First-principles data

* methylated a-SiO$_2$ slab modeling SiOCH, bearing 2.8 Si-CH$_3$ groups and 1.4 OH groups per nm², reaction AcOH → OAc* + H* (by O-H scission, opening one of the surface's Si-O bonds; AcOH = acetic acid), 1.45 nm² cell: r2SCAN+rVV10 (remark: one patch of a glass that a learned potential made; the slab may have a lower form) q$_{Bader}$ of the reacting Si atom at the transition state 3.34 e, q$_{Bader}$ of the reacting H atom at the transition state 0.65 e